* Co(0001) with a single adatom, reaction Co(PF3)* → Co(PF3)(g) at the added Co atom (originally bonded to 3 Co), 1.31 nm² cell: r²SCAN+rVV10 (remark: not checked against measurements; a state may be metastable; another spin state is close in energy) desorption energy of the etch product 4.12 eV
* amorphous SiO2 surface bearing 4.1 OH groups per nm², reaction O-H* + WCl5 → O-WCl4* + HCl at a full inhibitor layer of (dimethylamino)trimethylsilane (bound by SiMe3(NMe2) + H* → SiC3H9* + C2H7N; 2.8 per nm²), 1.45 nm² cell: HSE06-D3(BJ)//r²SCAN+rVV10 (remark: not checked against measurements; one patch of a glass that a learned potential made; the slab has a lower form) transition-state energy (relative to the separated reactants) 1.62 eV, activation barrier (from the adsorbed state) 2.34 eV, shift of the transition-state energy by the inhibitor (inhibited less uninhibited surface, each at its best site) 2.18 eV, reaction energy (from the separated reactants to the adsorbed products) 1.01 eV, reaction energy (from the separated reactants to the separated products) 0.24 eV
* amorphous In-Ga-Zn oxide (In:Ga:Zn = 3:1:2), O atom (bonded to 3 In and 1 Zn; 2.72 Å from the defect) at interstitial H (charge -1; as a hydroxyl; nearest metals Zn at 2.4 Å, Zn at 2.4 Å, Zn at 2.5 Å, In at 2.8 Å and In at 2.9 Å): HSE06 on r²SCAN geometries (remark: such values missed their lab check; a learned potential made the glass; metals trap two of the electrons, and in HSE06 such forms are almost never as stable as charge +1) quadrupole coupling C_Q of ¹⁷O 2.04 MHz
* pristine CoSi2(111) terminated by a complete Si–Co–Si triple layer, N atom (in C6H18N3Si; bonded to 2 C and Si, and to Si of the surface; one of 2 alike) of reacted SiH(NMe2)3 (split into C6H18N3Si (on Co and Si) and H (on Co)), coverage 0.91 per nm²: r²SCAN ΔSCF on r²SCAN+rVV10 geometries (remark: not checked against measurements; other products may be lower) core-level N 1s binding-energy shift (relative to N bonded to 2 C and Si in gaseous SiH(NMe2)3, after adding the adsorbate-free surface's work function) 1.15 eV, initial-state part of the N 1s shift (relative to N bonded to 2 C and Si in gaseous SiH(NMe2)3, after adding the adsorbate-free surface's work function) 3.73 eV, final-state (screening) part of the N 1s shift (relative to N bonded to 2 C and Si in gaseous SiH(NMe2)3, after adding the adsorbate-free surface's work function) -2.58 eV
* solid Mo(C4H6)(C5H5)(allyl) (C4H6 has SMILES C=CC=C), molecular crystal, space group P21/c, 4 formula units per primitive cell: r²SCAN+rVV10//rev-vdW-DF2 (remark: the same calculation in rev-vdW-DF2 missed its lab check on differences between like compounds) static sublimation energy (no vibrations) 107.5 kJ/mol, sublimation enthalpy at 298 K (estimated as the static energy minus 2RT) 102.5 kJ/mol
* 2H-tungsten(IV) sulfide (space group P6_3/mmc), pair made of a H interstitial and a H interstitial (H_{i}–H_{i}), 2H polytype, at the measured lattice, charge 0, C2h symmetry, local vibrational mode: the 4th highest of 5, mainly a rattling of the whole H2 molecule: DFT-r2SCAN share of the mode's kinetic energy (on one of the defect's two H) 0.46, share of the mode's kinetic energy (on the other of the defect's two H) 0.45, angle of the motion from the c axis (for one of the defect's two H) 85 degrees
* amorphous InGaZnO4, O atom (neighbours Zn at 2.02 Å (which has 4 O), In at 2.11 Å (5 O), In at 2.12 Å (5 O), In at 2.27 Å (5 O); 2.54 Å from the defect) at an O vacancy (charge +2; the missing O was bonded to 3 In; nearest metals In at 2.1 Å, In at 2.2 Å, In at 2.2 Å, Zn at 3.0 Å and In at 3.2 Å): LAK on r²SCAN geometries (remark: such values missed their lab check; a learned potential made the glass) quadrupole coupling C_Q of ¹⁷O 2.55 MHz, field-gradient asymmetry η 0.63
* tetragonal PbTiO3(001) film (space group P4mm) between two short-circuited SrO-terminated SrNbO3(001) electrodes, 17 cation planes thick, ending in TiO2, cubic perovskite SrNbO3 strained to fit the film, abrupt single-domain model, planes counted from the interface that the polarization points away from: r²SCAN+rVV10 (remark: not checked against measurements) mean cation Bader charge in cation plane 7 2.28 e, mean cation Bader charge in cation plane 8 1.43 e, mean cation Bader charge in cation plane 9 2.28 e, mean cation Bader charge in cation plane 10 1.43 e, mean cation Bader charge in cation plane 11 2.28 e, mean cation Bader charge in cation plane 12 1.42 e
* noncentrosymmetric orthorhombic Pca2₁ polymorph of HfO2, stress-free, single domain, axis 1 the long one and 3 along the polarization as counted from fluorite: r²SCAN+rVV10 (remark: not checked against measurements) piezoelectric constant d33 -2.1 pm/V, piezoelectric constant d31 -2.4 pm/V, piezoelectric constant d32 -1.8 pm/V, piezoelectric constant d15 -2.3 pm/V, piezoelectric constant d24 6.4 pm/V, piezoelectric constant d33,f of a clamped film (along c) -3.42 pm/V
* gaseous NbF2Cl3, name: trichlorodifluoroniobium: binary-encounter-Bethe (BEB) theory on Hartree-Fock orbitals with an ωB97M-V threshold (remark: not checked against measurements; Hartree-Fock's electronic state may differ from DFT's) total electron-impact ionization cross section at 15 eV 0.604 Å², total electron-impact ionization cross section at 20 eV 3.30 Å², total electron-impact ionization cross section at 30 eV 7.80 Å², total electron-impact ionization cross section at 50 eV 11.9 Å², total electron-impact ionization cross section at 70 eV 13.1 Å², total electron-impact ionization cross section at 100 eV 13.2 Å²
* Al2O3, recoiling O atom, corundum structure, bonded to 4 Al, 190-atom cell at 0 K, kicked about 3° off [-1010], 48° from pointing at a bonded neighbour, on a line that passes 0.1 Å from the O atom 2.5 Å ahead, one trajectory after a recoil of 22.6 eV: r²SCAN molecular dynamics time of the highest potential energy 60.3 fs, distance of the struck atom from its site (at the highest potential energy) 2.03 Å, closest Al-Al approach in the cell 2.43 Å, closest Al-O approach in the cell 1.47 Å, closest O-O approach in the cell 1.36 Å
* SiMe3Cl adsorbed on Si0.5Ge0.5(100), with OH on each dimer's Si and H on its Ge, on alternate sides of the row, coverage 0.82 per nm², intact: RPBE-D3//r²SCAN+rVV10 (remark: not checked against measurements; one random arrangement of the alloy) adsorption energy (negative if bound) -0.50 eV
* chlorine at the Σ17 (530) symmetric grain boundary with tilt axis [001] in body-centred cubic molybdenum, 1.15 solute atoms per nm²: DFT-PBEsol (remark: the same calculation in r2SCAN missed its lab check) segregation energy from its most stable site in bulk Mo (negative if bound) (most stable site) -1.70 eV
* bare monoclinic ZrO2(-111), ordered monolayer of the carboxylic acid C13H26O2 (R-COOH → RCOO* + H*, R = dodecyl, H* on a surface anion): optB88-vdW on rev-vdW-DF2 geometries (remark: not checked against measurements; a small difference, which magnifies errors) reaction energy per added molecule (on going from 2.25 to 4.51 per nm², negative if favourable) -3.0 eV
* near-interface oxygen vacancy in a-Al2O3/a-In3GaZn2O8, 5.1 Å into the amorphous Al2O3 from interface 2, total charge 0, reaction: the O vacancy + H2 → 2 H on its cations: r²SCAN+rVV10 (remark: one path at one site in one model; not checked against measurements) energy of the initial state relative to the neutral site alone and H2 in the gas 0.62 eV, energy of the transition state relative to the neutral site alone and H2 in the gas 1.54 eV, energy of the final state relative to the neutral site alone and H2 in the gas -0.02 eV
* chlorotrimethylsilane on the clean Cu(100) surface, coverage 0.99 per nm², intact: rev-vdW-DF2 shortest bond from adsorbate Cl to surface Cu 2.65 Å
* an O vacancy near the interface of amorphous Al2O3 on amorphous InGaZnO4, 1.2 Å into the amorphous Al2O3 from interface 1, at a site bonded to 2 Al + 1 Ga: TASK (remark: one site in one model; includes a wider rearrangement of the stack; not converged with the cell's size; a lower structure may be missing; the same calculation in HSE06 missed its lab check) effective correlation energy U (charge +1) -1.39 eV
* bare Cu(111) versus methylated amorphous SiO2 (a model of SiOCH), with 2.8 Si-CH3 and 1.4 OH per nm², initial uptake of RuO4 after the inhibitor trichloro(propyl)silane (100 Pa; a layer with a one-molecule gap in each cell wherever it stays), precursor at 10 Pa: transition-state theory on optB88-vdW//r²SCAN+rVV10 (no better than guessing on published processes) (remark: r2SCAN+rVV10 missed its lab check on sticking probabilities; first steps on ideal surfaces, not a film's selectivity; one patch of a glass that a learned potential made; the slab may have a lower form; this approach missed its lab check on selectivity; uptake on Cu(111) may be too high; uptake on SiOCH may be too low) log10 of the uptake rate on Cu(111) over that on SiOCH (150 °C) 12.0, log10 of the uptake rate on Cu(111) over that on SiOCH (250 °C) 10.5, log10 of the uptake rate on Cu(111) over that on SiOCH (350 °C) 9.5
* an isolated pair of neutral Na and Rh atoms, lowest electronic state found: scalar-relativistic r²SCAN energy of the next electron configuration found above the lowest (2.2 Å apart) 0.22 eV, energy of the next electron configuration found above the lowest (2.4 Å apart) 0.17 eV
* H atom transfer from adsorbed CH3CH2CH2C to the Al-terminated θ-CuAl2(001) surface, leaving CH3CH2CHC*: r²SCAN+rVV10//rev-vdW-DF2 (remark: not checked against measurements) reaction energy (each species adsorbed separately) 0.65 eV
* monolayer ZrS2 on monolayer GaSe in parallel alignment, on sliding from AbbA BcA to AbbA CaB registry, sites lettered from the bottom, anions in capitals, strained to a common lattice: optB86b-vdW (remark: not checked against measurements; sensitive to the choice of valence shells) interlayer binding energy (in AbbA BcA stacking) 20.36 meV/Å², sliding barrier (out of AbbA BcA stacking) 20.78 meV per unit cell, sliding barrier per area (out of AbbA BcA stacking) 1.741 meV/Å², sliding barrier (out of AbbA CaB stacking) 6.14 meV per unit cell, peak interlayer shear stress (out of AbbA BcA stacking) 347 MPa
* O2_i molecule in a-In-Ga-Zn-O at an In:Ga:Zn atomic ratio of 2:3:1, at a site beside a void where it rests at charge 0 as a triplet O2 molecule, with O bonded to no metal, and O bonded to no metal: HSE06 (relaxed in HSE06) (remark: a learned potential made the glass; not checked against measurements, and a related check on crystals missed; one site in one model) effective correlation energy U -0.87 eV
* gas-phase reaction LaMeCl2 → LaCl2 + Me: PBE0-D3(BJ) (remark: not checked against measurements) bond dissociation enthalpy at 298 K 268.9 kJ/mol, reaction entropy at 298 K and 1 bar 126 J/(mol K)
* amorphous TiO2 surface bearing 4.1 OH groups per nm², reaction O-[C3H9Si]* + MoCl5 → O-MoCl4* + [C3H9Si]Cl at a full inhibitor layer of (dimethylamino)trimethylsilane (bound by SiMe3(NMe2) + H* → SiC3H9* + C2H7N; 3.4 per nm²), less one molecule per cell,, 1.46 nm² cell, gas at 10 Pa: transition-state theory on r²SCAN+rVV10 (remark: not checked against measurements; from a constrained structure, not a true saddle; one patch of a glass that a learned potential made; the separated products may be too high; the true top may be higher; with estimated vibrations) log10 of the net rate per site in s⁻¹, ignoring competing reactions (250 °C) 4.1, log10 of the net rate per site in s⁻¹, ignoring competing reactions (400 °C) 3.9, log10 of the net rate per site in s⁻¹, ignoring competing reactions (550 °C) 3.2
* gold (space group Fm-3m), in tension along [111], other stresses relaxed: DFT-PBEsol (remark: not checked against measurements; in r2SCAN an instability sets in before the peak) engineering tensile strain at the peak stress 17.5 %
* CF adsorbed on the clean NiAl(110) surface, coverage 1.08 per nm², intact: r²SCAN+rVV10 (remark: this method missed its lab check; at best metastable, as a reacted form is lower in r2SCAN+rVV10) adsorption energy (negative if bound) -4.21 eV
* gallium zinc oxide (amorphous, 1 Ga per 5 Zn), Ga atom (with a share of the trapped electrons; neighbours O at 1.90, 1.93 and 1.97 Å; nearest metal Zn at 2.41 Å; 2.93 Å from the defect) at an O vacancy holding one H (charge -1; as H on metal; the missing O was bonded to 1 Ga and 2 Zn; nearest metals Zn at 1.8 Å, Zn at 2.1 Å, Zn at 2.7 Å, Zn at 2.7 Å and Ga at 2.9 Å): HSE06 on r²SCAN geometries (remark: such values missed their lab check; a learned potential made the glass; metals trap two of the electrons, and in HSE06 such forms are almost never as stable as charge +1) quadrupole coupling C_Q of ⁷¹Ga 36.9 MHz, field-gradient asymmetry η 0.52
* neutral W atom interacting with a neutral Au atom in vacuum, lowest electronic state found, relative to the separate atoms: scalar-relativistic r²SCAN (remark: not checked against measurements; lacks spin-orbit coupling, which matters here) interaction energy (1.8 Å apart) 5.728 eV, interaction energy (2 Å apart) 0.229 eV, interaction energy (2.2 Å apart) -1.940 eV, interaction energy (2.4 Å apart) -2.599 eV
* single oxygen vacancy near the interface between (100)-oriented orthorhombic Hf0.5Zr0.5O2 and the amorphous SiO2 beneath it, 4.4 Å into the amorphous SiO2 from interface 1, at a site bonded to 2 Si: DFT-r2SCAN (remark: one site in one model; a metastable level in HSE06; not converged with the cell's size; the same calculation in HSE06 missed its lab check) transition level above valence band of orthorhombic Hf0.5Zr0.5O2 (+2/+1) 3.39 eV
* an isolated pair of neutral Cr and Cs atoms, lowest electronic state found, head-on collision, by centre-of-mass energy: scalar-relativistic PBE0 (remark: not checked against measurements) distance of closest approach (at 1000 eV) 0.618 Å, distance of closest approach (at 3000 eV) 0.4411 Å
* (2×1)-reconstructed Ge(100) carrying one Cl on every dimer atom, etch step (*Ge)2GeCl2 → the surface without it + GeCl2(g) (GeCl2 leaving; once the site has reacted with 1 Cl2), 1.28 nm² cell: HSE06-D3(BJ)//r²SCAN+rVV10 (remark: not checked against measurements; includes the strain of a crowded layer) reaction energy (to the adsorbed products, before desorption) 0.72 eV
* the gas-phase dissociative electron attachment e⁻ + RuCp(allyl) → Ru(allyl) + Cp⁻: B2GP-PLYP-D3(BJ)//ωB97X-D3(BJ) (remark: not checked against measurements) thermochemical threshold energy at 0 K 2.82 eV